According to PET-OMat-S (machine-learned potential), Li6Ni (space group C2/m) has a volume of 15.8 Å³/atom.
According to PBEsol, LaPtGe2 (space group Cmcm) has a volume of 20.7 Å³/atom.
According to r2SCAN+D3(BJ), TaSn2Se6 (space group R-3) has a volume of 25.9 Å³/atom.
According to HSE06, Ba2PdS (space group Imma) has a volume of 33.8 Å³/atom.